First-principles data

C10H4Cl5NO2S (space group P-1), -3% uniaxial strain along [001], other dimensions held by BEEF-vdW -> total energy per atom referenced to zero strain 1.227 meV/atom, applied uniaxial stress (σ > 0 for tension) -0.531 GPa
RbLiCuAs (space group P2₁/m, #11), +3% (001) biaxial strain by SevenNet-l3i5 (machine-learned potential) -> total energy per atom referenced to zero strain 5.407 meV/atom, ⟨σ_∥⟩ (tension positive) 1.088 GPa
CsTcF₆ (space group R3̄m, #166), -1.5% (0001) biaxial strain by PET-OMat-S (machine-learned potential) -> total energy per atom referenced to zero strain 0.613 meV/atom, ⟨σ_∥⟩ (tension positive) -0.376 GPa
HfSn₄Se₁₀ (space group P3̄m1, #164), +1.5% equibiaxial strain in (0001), other strain components zero by SevenNet-l3i5+D3(BJ) (machine-learned potential) -> total energy per atom referenced to zero strain 4.187 meV/atom, ⟨σ_∥⟩ (tension positive) 1.647 GPa
CuNbO₃ (space group C2/m, #12), +1% axial strain in the [001] direction by r2SCAN -> total energy per atom referenced to zero strain 0.206 meV/atom, applied uniaxial stress (σ > 0 for tension) 0.802 GPa
La₂NiCuSi₄ (space group Amm2, #38), -2.4% (001) biaxial strain by MACE-MPA-0 (machine-learned potential) -> total energy per atom referenced to zero strain 10.32 meV/atom, ⟨σ_∥⟩ (tension positive) -3.851 GPa
BaCr2O5 (space group Pmmn), +4.5% uniaxial strain along [001] by r²SCAN+rVV10 -> total energy per atom referenced to zero strain 3.208 meV/atom, applied uniaxial stress (σ > 0 for tension) 1.757 GPa
CuSn₂Te₃ (space group Immm, #71), +1.2% axial strain in the [100] direction by PET-OMAD-S (machine-learned potential) -> total energy per atom referenced to zero strain 0.629 meV/atom, applied uniaxial stress (σ > 0 for tension) 0.630 GPa
In2GaS (space group Cmcm), -3% biaxial strain in the (010) plane by PBEsol (remark: doubtful) -> total energy per atom referenced to zero strain 9.873 meV/atom
La2IrO5 (space group I4/m), -0.8% biaxial strain in the (100) plane by MACE-MPA-0 (machine-learned potential) -> total energy per atom referenced to zero strain 1.116 meV/atom, ⟨σ_∥⟩ (tension positive) -1.495 GPa
In₃Ga₅Sb₅As₃ (space group Pmm2, #25), +1.5% (100) biaxial strain by PBEsol -> total energy per atom referenced to zero strain 3.902 meV/atom, ⟨σ_∥⟩ (tension positive) 1.437 GPa
ZrTiSe2S2 (space group P2/m), -0.75% biaxial strain in the (100) plane by r²SCAN+D3(BJ) -> total energy per atom referenced to zero strain 1.416 meV/atom, ⟨σ_∥⟩ (tension positive) -1.219 GPa